Simulation summary

Q: What does PET-MAD-S 1.6 (machine-learned potential) give for PtIr5 [Cmmm, orthorhombic] (+2% (001) biaxial strain, out-of-plane dimension fixed) (remark: without LO-TO splitting)?
A: The highest Γ-point phonon frequency is 176 cm-1.

Task: estimate the r2SCAN result for VLiBeO4 [I-4, tetragonal] (biaxial ε_∥ = +2.25%, (100) plane).
Answer: calculated E_g (direct) 4.002 eV

Task: estimate the HSE06 result for WTa2N3 [P-62c, hexagonal] (same cell size and shape as Ta2NbN3).
Answer: mean density of states in a window of roughly ±0.4 eV centred on E_F 0.296 states/eV per atom

Q: What does HSE06 give for Ir5V3 [Amm2, orthorhombic]?
A: The elastic-constant Debye temperature T_D is 438.5 K.

Q: What does PBEsol give for SnCoTa [F-43m, cubic] (same cell size and shape as VCoSn) (remark: without LO-TO splitting)?
A: The highest Γ-point phonon frequency is 304 cm-1.

Task: estimate the r2SCAN result for Cs2KInBr3Cl [Pm].
Answer: ΔH_f -1.8 eV per atom

Q: What does r2SCAN give for WLuN3 [P2_1/m, monoclinic]?
A: The bulk elastic modulus is 88 GPa.

Q: What does rVV10 give for VMoTe4 [P-6m2, hexagonal] (-1.5% [1-100] uniaxial strain)?
A: The lowest ω_opt(Γ) (< 0 if imaginary) is 21.57 cm-1.

Q: What does HSE06 give for Na2GeTeO6 [R-3, rhombohedral] (same cell size and shape as Na2TiTeO6) (remark: without LO-TO splitting)?
A: The highest Γ-point phonon frequency is 803 cm-1.

Task: estimate the r2SCAN result for ZnSiPSb [Cc] (+1.5% biaxial strain in the (001) plane, other dimensions held).
Answer: nearest-neighbor distance averaged over all atoms 2.394 angstrom, shortest Si nearest-neighbour distance 2.298 angstrom and maximum first-shell bond length around silicon 2.598 angstrom

Task: estimate the PBEsol result for LuF3 [P-3m1, trigonal].
Answer: energy relative to the Pm-3m phase 8.12 meV atom⁻¹

Q: What does PBEsol give for BiBa2K2Sb [P-4m2, tetragonal] (biaxial ε_∥ = -1.5%, (100) plane)?
A: The mean atomic volume is 45 Å^3/atom.

Task: estimate the PET-OMAD-S (machine-learned potential) result for Mg2Cd4STe5 [P3m1, trigonal].
Answer: ΔH_f -0.6 eV per atom

Q: What does LDA give for Pb4SSe2Te [R3m, rhombohedral] (at 6 GPa)?
A: The mean atomic volume is 26 Å^3/atom.

Q: What does HSE06 give for Sb2Te2O7 [C2/m, monoclinic]?
A: The ΔH_f is -1.0 eV per atom.

Q: What does HSEsol give for Zn8S6SeTe [R3m, rhombohedral]?
A: The calculated E_g (direct) is 0.990 eV.